Simulation summary

- gamma-tin nitride: r2SCANh E_form 0.10 eV per atom
- Ba5Ti2Re2O13 in Cmcm: HSE06 E_form -2.70 eV per atom